First-principles data

PET-MAD-S 1.6 (machine-learned potential) predicts that GaB2P3 in P3m1 (+0.8% biaxial strain in the (0001) plane) has a volume per atom of 14.4 Å³/atom.
DFT-LDA gives AgSnSb in F-43m (+2.25% uniaxial strain along [001]) a volume per atom of 25.2 Å³/atom.
HSE06 hybrid DFT predicts that Li2AgSn in F-43m has a lowest zone-centre optic mode frequency (negative when imaginary) of 121.7 cm⁻¹.
r2SCAN+D3(BJ) gives InBr2I in P-1 (at 2 GPa) a volume per atom of 32.4 Å³/atom.
PET-OMAD-S (machine-learned potential) gives PbSi2Ge in Cm a volume per atom of 25.0 Å³/atom.
HSE06 hybrid DFT predicts that C54 TiSi2 in Fddd (-1.2% uniaxial strain along [100]) (remark: without LO-TO splitting) has a maximum zone-center phonon frequency (no LO-TO splitting) of 447 cm⁻¹.
DFT (PBEsol) gives Zn2HfSnO6 in R3 a me* of 0.29 m₀.
DFT (PBEsol) predicts that Pd2AgSn2 in P-3m1 has a bulk elastic modulus of 113 GPa.
PBEsol+SOC predicts that RbCrTeS in Cm has a magnetic moment per atom of 0.75 Bohr magnetons per atom.
OFR2 gives TaIrRhZn in I-4m2 (+1.5% uniaxial strain along [001], other dimensions held) a computed band-gap energy of 0.00 eV.
PET-OMat-S (machine-learned potential) gives Pb4CGe3 in P-4m2 a lowest zone-centre optic mode frequency (negative when imaginary) of 26.47 cm⁻¹.
AM05 predicts that Ba2SrZn3O6 in C2 has a volume per atom of 16.1 Å³/atom.